First-principles data

compound & space group & system & method & remark & result & measured \\
\hline
Cd3SSe2 & P-3m1, no. 164 & P replacing S (PS), 1-in-4 replacement & r²SCAN & - & unit-cell parameter a 3.966 Å; c 9.749 Å; mean dopant–neighbour distance over the 6 closest atoms 2.717 Å; relative change in volume per atom 0.046 % & - \\
Ga2IrLi & - & (110)-cut slab, thickness: approx. 8 Å & r2SCAN+rVV10 & - & density of states N(E) averaged over approximately EF ± 0.2 eV 0.380 states/eV per atom & - \\
Na2H6SeSO10 & P1, no. 1 & - & HSE06 & - & theoretical bandgap 6.14 eV & - \\
ordered Hf0.25Zr0.5Ti0.25O2 & Pm, no. 6 & neutral Zr-site vacancy (VZr) (site 1 of 2), 24 atoms/cell & PBE & doubtful & cell spin magnetic moment 0.212 μB; largest atomic spin magnetic moment 0.269 μB & - \\
WSe2 & - & freestanding sheet & LDA & - & IP 5.36 eV & - \\
Cd3ZnO4 & C2/m & (010) surface, 4.9 Å film & PBEsol & - & IP 5.01 eV & - \\
ordered PbTe0.25S0.25Se0.5 & I4/mmm, no. 139 & - & LAK & - & volume per atom 32.1 Å³ per atom & - \\
purple plague (AuAl2) & Fm-3m & Zn substituting for Au, 1 in 16 & LDA & doubtful: it includes the strain energy of another functional's geometry & ΔE_sub 1.33 eV & - \\
B20 NiSi & P213 & neutral H interstitial, 32-atom cell, Si-rich & PBEsol & - & formation enthalpy 1.40 eV & - \\
ordered LiCl0.5Br0.5 & P3m1, no. 156 & (11-20) surface, thickness t = 4.0 Å & HSE06 & - & theoretical smallest direct gap 6.789 eV & - \\
In4BaSi3 & P4/mmm, no. 123 & - & LDA & - & density of states N(E) averaged over approximately EF ± 0.4 eV 0.478 states/eV per atom & - \\
Zr2S2SeTe & - & neutral Te-on-Se antisite in a sheet, 36-atom cell, from the pure elements & r²SCAN & doubtful: it includes the strain energy of another functional's geometry & formation enthalpy 0.81 eV & - \\
zinc-blende InP & F-43m & (110) surface, 10.4 Å film & r²SCAN & - & EA 4.09 eV & electron affinity 4.38 eV (single crystal, (110) face, photoelectric threshold minus gap) \\
MoReS4 & Pmma & sheet, 2 layers & PBE+D3(BJ) & - & density of states N(E) averaged over approximately EF ± 0.2 eV 0.473 states/eV per atom & - \\
PbRuFe2 & Fm-3m, no. 225 & (110) surface, thickness t = 4.3 Å & PBE & - & E_vac − EF 4.24 eV & - \\
ordered GeS0.5Te0.5 & Cm, no. 8 & (010) surface, thickness t = 4.0 Å & PBE & - & IP 4.98 eV & - \\
Sn2SiGe3 & Cm & - & PBEsol & - & volume per atom 26.0 Å³ per atom & - \\
Li2La2In11Ga & Fmm2 & - & PET-OMat-S (machine-learned potential) & - & bulk modulus K 44 GPa & - \\
CsGaS2-mC16 & C2/c & (001) surface, 5.5 Å film & PBE & - & IP 4.97 eV & - \\
SnSi2O6 & C2, no. 5 & Ga replacing Sn (GaSn), 1-in-4 replacement & PBEsol+D3(BJ) & - & cell spin magnetic moment 1 μB; largest atomic spin magnetic moment 0.147 μB & - \\
In3Se2S & Cm, no. 8 & freestanding sheet, 2-layer slab & HSE06@PBE & - & theoretical smallest direct gap 1.872 eV & - \\
ordered CdS0.5Se0.5 & P63mc, no. 186 & (10-10) surface, thickness t = 7.3 Å & r²SCAN & - & mean distance to the closest neighbouring atom 2.506 Å; film thickness t from the outermost nuclear positions 6.555 Å; separation of the closest pair of atoms 2.398 Å & - \\
InBNAs & R3m, no. 160 & (11-20) surface, thickness t = 3.5 Å & PBEsol & - & surface energy per unit area 0.72 J m⁻² & - \\
C40 TaSi2 & P6222 & (0001) surface, 4.4 Å film & LDA & - & density of states N(E) averaged over approximately EF ± 0.2 eV 0.614 states/eV per atom & - \\